DFT results

Calculations on Pt2AgGa2 (space group P4/mbm) with DFT-HSE06 yield a density of states within about 0.4 eV of the Fermi level of 0.175 states/eV per atom.

Calculations on the (010) surface plane of silver zinc indium selenide (AgZnInSe$_{3}$) (space group Cm) (6.2 Å thick layer) with BEEF-vdW (remark: doubtful: it includes the strain energy of another functional's geometry) yield a surface energy of 0.33 J/m2.